First-principles data

hydroxylated monoclinic ZrO2(-111), with 4.5 bridging OH per nm², surface Zr atom (bonded to 6 O, and to O and C of the adsorbate; 1.3 Å below the adsorbate-free surface's top heavy atom) beside intact adsorbed CO2, coverage 0.75 per nm² by PBEsol ΔSCF on r²SCAN+rVV10 geometries (remark: its lab check passed, but had no case like this; a bond of the surface opens; less sure for a transition metal in a compound) -> EB(Zr 3d5/2) − EB(substrate Zr 3d5/2) 0.38 eV
hydroxylated (0001) slab of wurtzite ZnO (bridging OH: 5.6 nm⁻²), Zr atom (in C9H17N2Zr; bonded to 2 N and 5 C, and to 2 O of the surface) of the adsorbed product of the step O-H* + ZrCp(NMe2)3 → O-Zr(C5H5)(NMe2)2* + HNMe2, coverage 0.92 per nm² by HSE06 ΔSCF on r²SCAN+rVV10 geometries (remark: not checked against measurements; the slab has an unscreened polarization field; the product may have lower forms; less sure for a transition metal in a compound) -> zirconium 3d5/2 core-level binding-energy shift relative to gas-phase CpZr(NMe2)3 Zr bonded to 3 N and 5 C -1.62 eV